Computed values

Within DFT (PBEsol), the (11-20) trigonal InAl₃As₂Sb₂ surface (space group P3m1) (10.6 Å film) is found to have a calculated band gap of 0.84 eV.

Within DFT (PBEsol), rhombohedral LaNiAl₄Ge₂ (lanthanum nickel aluminum germanide) (space group R-3m) is found to have a calculated band gap of 0.00 eV.